compound & symmetry & theory & result \\
\hline
tetragonal NiFe2Hf3 & No. 139 & HSE06 & formation energy 0.0 eV/atom \\
rhombohedral Ni3IrHf4 & No. 166 & MACE-MPA-0 (machine-learned potential) & bulk modulus 160 GPa \\